Formula, Space group, Theory, Result
Ca2PdAu3Al2, P3m1, r²SCAN, V/N 20.6 A^3/atom
AlFeOsTi, F-43m, GGA-PBEsol, density of states within about 0.2 eV of the Fermi energy 0.824 states/eV per atom; mean Fermi velocity ⟨vF⟩ 2.698 10⁵ m/s; degree of spin polarisation around EF -53.29 %; shear modulus (VRH average) 107.7 GPa; modulus of elasticity (Hill average) 278.2 GPa; C11 340.3 GPa
Ag3Au2In2Ni, Amm2, MACE-MPA-0 (machine-learned potential), shear modulus (VRH average) 23.53 GPa; modulus of elasticity (Hill average) 65.17 GPa; Poisson's ratio (Hill) 0.385; polycrystalline longitudinal sound velocity 3.291 km s⁻¹; isotropic aggregate VS 1.423 km s⁻¹; Debye temperature from elastic wave velocities 182.7 K
IrCo4Ni2, R3m, GGA-PBEsol, V/N 11.2 A^3/atom